At the HSE06 + transition-state theory with r2SCAN prefactors level, V_O defect in amorphous In-Ga-Zn oxide, In/Ga/Zn = 1/3/2 (simulation cell of 168 atoms, sample ID 2) (remark: a learned potential made the glass; not checked against measurements) shows an activation energy of diffusion for the defect in the +2 charge state, 100–400 °C of 1.96 eV and a log10 of the diffusion pre-exponential factor D0 in cm²/s, charge state +2, 100 to 400 °C of -0.8. According to r2SCAN+rVV10, the etch step CH3F(g) → CH3 (on 1 O) + F (on 1 Mg) (CH3F breaking its C-F bond) on pristine MgO(100) (1.41 nm² supercell) (remark: charges from the smooth valence density) has an overall Bader (AIM) charge on the atoms of gas-phase origin at the TS geometry of -0.32 e and a Bader charge summed over all atoms from the incoming gas in the adsorbed-product configuration of -0.41 e.